[DFT-HSE06] Sc3BiO6 [R3], +1.5% strain applied along the [0001] axis: calculated E_gap = 4.3 eV
[DFT-PBE] MnIrGa2 [P4/mmm] (remark: doubtful: it includes the strain energy of another functional's geometry): E_form = -0.2 eV per atom
[PBE+D4+SOC] MgCdCl4, 2D slab: calculated lowest direct bandgap = 4.392 eV
[vdW-DF-cx] PtWSe2Te2 [Pm]: E_form = -0.1 eV per atom
[PBEsol+D3] Ga3AlP2Bi2 [Amm2]: mean atomic volume = 25 A^3/atom
[DFT-PBEsol] Rb3Ca2Cl7 [I4/mmm]: E_form = -2.2 eV per atom
[CHGNet 0.3.0+D3(BJ) (machine-learned potential)] HfTiS4 [P2/m]: lowest optical-branch frequency at the BZ center (negative for an imaginary mode) = 58.51 1/cm
[DFT-PBEsol] SnSi13 [R3]: lowest optical-branch frequency at the BZ center (negative for an imaginary mode) = 108.1 1/cm, average high-frequency dielectric constant = 14.08, mean long-wavelength refractive index = 3.752
[DFT-PBEsol] MgZnSe2 [P3m1]: directional harmonic mean hole mass ⟨1/mh*⟩⁻¹ = 0.333 m_0, polycrystalline shear modulus in the Voigt-Reuss-Hill approximation = 19.18 GPa, Hill Young's modulus EH = 51.54 GPa, elastic constant C11 = 82.35 GPa, elastic constant C12 = 43.22 GPa
[PET-OMat-S (machine-learned potential)] CuAu-ordered InGaSb2 [P-4m2], +1% strain applied along the [110] axis (remark: without LO-TO splitting): ω_max(Γ) = 190 1/cm
[DFT-PBEsol] BAlN2 [P4/mmm]: crystal density = 3.909 g cm⁻³, mean nearest-neighbour distance = 1.907 angstrom, unit cell dimension a = 2.707 angstrom, unit-cell parameter c = 3.814 angstrom, B-site bond length averaged over the 6 nearest neighbours = 1.912 angstrom
[DFT-PBE] GeSi2O6 [C2], +1.2% strain applied along the [100] axis (remark: doubtful): directional harmonic mean hole mass ⟨1/mh*⟩⁻¹ = 3.485 m_0
[DFT (LDA)] ThAl [Cmcm]: mean atomic volume = 25 A^3/atom
[DFT-PBEsol] MgZn2Se3 [P3m1], cell parameters taken from MgZn2S3: average high-frequency dielectric constant = 6.320, mean long-wavelength refractive index = 2.514
[DFT-PBEsol] BiSbSe2Te, 2D slab: electron affinity = 4.8 eV
[DFT-r2SCAN] AlB3N4 [P-6m2]: average electron effective mass = 0.90 m_0
[PET-OMAD-S (machine-learned potential)] Ti2CdPb [I4/mmm]: E_form = 0.0 eV per atom
[MACE-MPA-0 (machine-learned potential)] ZrWN2 [P-3m1]: polycrystalline shear modulus in the Voigt-Reuss-Hill approximation = 107.9 GPa, Hill Young's modulus EH = 287.8 GPa, elastic constant C11 = 396.1 GPa, elastic constant C12 = 190.9 GPa, elastic constant C13 = 236.7 GPa, elastic constant C33 = 500.6 GPa
[PET-OMAD-S (machine-learned potential)] NbTaN2 [P-6m2], -1.5% isotropic strain within the (0001) plane: ΔE vs. the undeformed cell = 9.261 meV atom⁻¹, average in-plane stress (tensile positive) = -9.845 GPa
[DFT-PBE] Ga5AlAs6 [Cm], +1.5% isotropic strain within the (001) plane (remark: doubtful: the gap is so narrow that the bands may be crossed or inverted): calculated lowest direct bandgap = 0.148 eV
[WC] CoCuSn2 [Pnnm]: calculated E_gap = 0.0 eV
[LAK] bismuth sodium titanate (NaBiTi2O6) [C2/m] (remark: doubtful: it includes the strain energy of another functional's geometry): E_form = -2.7 eV per atom
[EAM (force field)] Fe5Co2 [Fmmm]: lowest optical-branch frequency at the BZ center (negative for an imaginary mode) = 41.09 1/cm
[SevenNet-l3i5 (machine-learned potential)] HfSn3Se8 [I-42m]: E_form = -0.4 eV per atom